Simulation summary

unsupported (100) nanosheet comprising 6 cationic layers of antipolar Pbca-HfO2, indices w.r.t. 10.0×5.2×5.0 Å cell, 2×1 in-plane repeat, clean by r²SCAN+rVV10 (remark: not checked against measurements) => surface energy (mean of both faces) 2.24 J/m^2, E_rel (reference: bulk monoclinic P21/c) 637.7 meV per cation, energy of the uncleaved crystal above the bulk monoclinic phase (space group P21/c) 24.0 meV per cation, absolute vacuum-level difference between the two surfaces 0.00 eV
unsupported (100) nanosheet comprising 6 cationic layers of antipolar Pbca-ZrO2, indices w.r.t. 10.1×5.3×5.1 Å cell, 1×2 in-plane repeat, clean by r²SCAN on r²SCAN+rVV10 geometries (remark: not checked against measurements) => surface energy (mean of both faces) 1.88 J/m^2, E_rel (reference: bulk monoclinic P21/c) 562.6 meV per cation, energy of the uncleaved crystal above the bulk monoclinic phase (space group P21/c) 39.8 meV per cation, absolute vacuum-level difference between the two surfaces 0.00 eV
substrate-free Hf0.5Zr0.5O2 film with a thickness of 6 cation layers, cut parallel to the (100) plane of the polar Pca21 crystal, P along c, Hf and Zr ordered on alternate planes, 1 NH substituted for as many O per 26 Å² on each face by one-shot HSE06 on r²SCAN+rVV10 orbitals and geometries (remark: not checked against measurements) => surface energy (mean of both faces, relative to the crystal and free NH3 and H2O at 0 K) 2.09 J/m^2, formation energy relative to bulk monoclinic P21/c and gas-phase NH3 and H2O at 0 K 621.5 meV per cation, energy of the uncleaved crystal above the bulk monoclinic phase (space group P21/c) 66.1 meV per cation, reaction energy ΔE per replacement of O with NH on the pristine film, consuming NH3 and releasing H2O (negative if favourable) 1.022 eV